NaFeZr$_{2}$O$_{6}$ (Amm2); PET-OMat-S (machine-learned potential) (remark: not the ground state; without LO-TO splitting); ω$_{max}$(Γ): 794 cm⁻¹
Na2BiSbTe4 (C2/m); PET-OMat-S (machine-learned potential) (remark: without LO-TO splitting); ω$_{max}$(Γ): 146 cm⁻¹
MgZnCr$_{2}$O$_{8}$ (P2); PET-OMat-S (machine-learned potential) (remark: without LO-TO splitting); ω$_{max}$(Γ): 822 cm⁻¹
TaWSi$_{2}$C$_{4}$ (P3m1); PET-OMat-S (machine-learned potential) (remark: without LO-TO splitting); ω$_{max}$(Γ): 762 cm⁻¹
brookite TiO2 (Pbca); PBEsol (remark: without LO-TO splitting); ω$_{max}$(Γ): 842 cm⁻¹ [experimental value: TiO2 (rutile, P42/mnm): highest zone-centre phonon 826 cm⁻¹ (B2g, highest Raman-active mode)]
MgAg$_{2}$ (Cmcm); WC (remark: doubtful: it relaxed to a cell whose proportions differ from the given one's by over 8%; without LO-TO splitting); ω$_{max}$(Γ): 265 cm⁻¹
LuAlP2 (P3m1); PBE (remark: without LO-TO splitting); ω$_{max}$(Γ): 395 cm⁻¹
Pt$_{2}$Co$_{3}$Si$_{10}$ (R$\bar{3}$m); PET-OMat-S (machine-learned potential) (remark: without LO-TO splitting); ω$_{max}$(Γ): 389 cm⁻¹
PtSe2, sheet, -1.5% biaxial strain in its plane; GFN1-xTB (tight binding) (remark: without LO-TO splitting); ω$_{max}$(Γ): 222 cm⁻¹
GeSi$_{2}$C$_{3}$ (I$\bar{4}$m2); PBEsol (remark: without LO-TO splitting); ω$_{max}$(Γ): 846 cm⁻¹
hexagonal delafossite ScCuO$_{2}$; PBE (remark: without LO-TO splitting); ω$_{max}$(Γ): 711 cm⁻¹
Hf2Zr3C5 (R-3m); MACE-MPA-0 (machine-learned potential) (remark: without LO-TO splitting); ω$_{max}$(Γ): 663 cm⁻¹
BaCaSn$_{2}$O$_{6}$ (Imm2); MACE-MPA-0 (machine-learned potential) (remark: without LO-TO splitting); ω$_{max}$(Γ): 690 cm⁻¹
Cd$_{2}$PbGeO$_{6}$ (R3); PET-OMat-S (machine-learned potential) (remark: without LO-TO splitting); ω$_{max}$(Γ): 595 cm⁻¹
In$_{2}$GaSbAs$_{2}$ (Cm); PET-OMat-S (machine-learned potential) (remark: without LO-TO splitting); ω$_{max}$(Γ): 229 cm⁻¹
Pt$_{2}$Al$_{9}$ (P2$_{1}$/c); PET-OMat-S (machine-learned potential) (remark: without LO-TO splitting); ω$_{max}$(Γ): 416 cm⁻¹